Calculated properties

Formula	System	Functional	Remark	Quadrupole coupling C_Q of ⁷¹Ga [MHz]
amorphous InGaZnO4	Ga atom (bonded to 5 O; to 6 O without the defect; 2.93 Å from the defect) at interstitial H (charge +1; as a hydroxyl; nearest metals In at 2.4 Å, In at 2.6 Å, Ga at 2.9 Å, In at 3.0 Å and Ga at 3.1 Å)	LAK on r2SCAN geometries	such values missed their lab check; a learned potential made the glass	-15.5